Ir2CoNi (No. 139), Fe replacing Ni, 1 in 8 | HISS (remark: doubtful: the cells may be in different spin or electronic states, so their differences needn't come from the stated change) | density of states within about 0.4 eV of the Fermi level: 0.431 states/eV per atom | spin polarisation near the Fermi level: -27.78 % | net spin moment of the cell: 43.98 μB
Sc2TaCo3 (No. 123) | DFT (r2SCAN) | lattice constant a: 3.106 Å | lattice constant c: 9.462 Å | density: 8.145 g/cm³ | mean distance to the nearest neighbour: 2.654 Å | mean distance from Ta to its 8 nearest neighbours: 2.611 Å
FeNiSb6 (No. 12), neutral Sb vacancy (site 4 of 4), 32-atom cell, from the pure elements | SG4 (remark: doubtful: it includes the strain energy of another functional's geometry) | formation energy: 3.15 eV
ScCo (No. 221) | PBEsol+SOC | largest spin moment on one atom: 0.187 μB | largest orbital moment on one atom, in size: 0.009 μB
Ti2CuAl (No. 156), neutral Ti vacancy (site 2 of 4), 32-atom cell | hybrid DFT (HSE06) | density of states within about 0.4 eV of the Fermi level: 0.657 states/eV per atom
Ir3Ge (No. 140), (101)-oriented surface, 8.8 Å film | PET-OMat-S (machine-learned potential) | surface energy: 1.73 J/m²
Cu2CdGeTe4 (No. 121) | DFT (r2SCAN) | lattice constant a: 6.188 Å | lattice constant c: 11.98 Å; vs experimental value: a = 6.114 Å (tetragonal, XRD)
Ba3AuAg3, (100) film, about 11 Å thick (on the ordered crystal's own axes), with Cd for the outermost Ag | optPBE-vdW | density of states within about 0.2 eV of the Fermi level: 0.690 states/eV per atom
Nb3Te4 (No. 176), Mg replacing Nb, 1 in 18 | r²SCAN+SOC (remark: doubtful: it includes the strain energy of another functional's geometry) | substitution energy: 0.09 eV
Nb3Ge2 (No. 127), (100)-oriented surface, 10.2 Å film | HSE03 | theoretical band gap: 0.00 eV
CoNi3 (No. 44), (100)-oriented surface, 7.3 Å film | DFT (PBEsol) | mean distance to the nearest neighbour: 2.358 Å | distance between the film's outermost nuclei: 5.937 Å | shortest distance between two atoms: 2.314 Å
Pd3In (No. 221), Cu replacing In, 25% Cu | hybrid DFT (HSE06) | density of states within about 0.4 eV of the Fermi level: 0.579 states/eV per atom
Ta2O5 (C2/m) | DFT (PBEsol) | shear modulus (Hill average): 24.39 GPa | Young's modulus (Hill average): 65.24 GPa | Poisson's ratio (Hill average): 0.337 | longitudinal speed of sound in a polycrystal: 4.120 km/s | transverse speed of sound in a polycrystal: 2.042 km/s | elastic Debye temperature: 260.8 K; vs experimental value: Ta2O5 (phase not stated): shear modulus 58 GPa (effective C44 of textured sputtered film, surface acoustic waves), Young's modulus 116 GPa (film, ion-beam sputtered, 150 nm on fused silica, nanoindentation continuous stiffness), Poisson's ratio 0.29 (film), longitudinal speed of sound 4.8 km/s (textured sputtered film, surface acoustic waves), transverse speed of sound 2.6 km/s (textured sputtered film, surface acoustic waves)
Au2Cu (No. 62), (010)-oriented surface, 6.0 Å film | DFT (r2SCAN) (remark: doubtful: it includes the strain energy of another functional's geometry) | surface energy: 1.17 J/m²
Mg6AgAl (I4/mmm) | DFT (PBEsol) | bulk modulus: 45 GPa
MgAg2Ga5 (No. 55), neutral Ga vacancy (next to 4 Ag, 6 Ga and 2 Mg), 32-atom cell | DFT (PBEsol) | density of states within about 0.4 eV of the Fermi level: 0.332 states/eV per atom
PoSbI (No. 12), Se replacing I, 1 in 12 | DFT-LDA | substitution energy: 1.45 eV
RbLi2F3 (No. 139), (100)-oriented surface, 9.6 Å film | PET-MAD-S 1.6 (machine-learned potential) | surface energy: 0.51 J/m²
Fr2TaOCl5 (No. 107), (100)-oriented surface, 7.1 Å film | DFT (PBEsol) | surface energy: 0.08 J/m²
RuPdNi2B2 (Fmm2) | DFT (PBEsol) (remark: doubtful: the average over energy may be far from the value at the Fermi level itself, and can even change the other way) | density of states within about 0.4 eV of the Fermi level: 0.692 states/eV per atom
NbMoGe4 (C2/m), (110) surface, 9.3 Å film | DFT (PBEsol) | surface energy: 1.86 J/m²
In3GaS4 (No. 8) | HSE06+D3(BJ) (remark: doubtful: it includes the strain energy of another functional's geometry) | energy of mixing from GaS and InS in the R-3m structure: 17.02 meV/atom
D022 vanadium trialuminide, W replacing Al (site 2 of 2), 16.7% W | DFT-LDA | density of states within about 0.4 eV of the Fermi level: 0.697 states/eV per atom
Sc3O (P6322), (11-20) surface, 8.4 Å film | DFT (PBEsol) | work function: 3.00 eV